Computed values

crystal  symmetry  method  formation energy [eV per atom]
CdSb7As  P3m1  r²SCAN+rVV10  0.04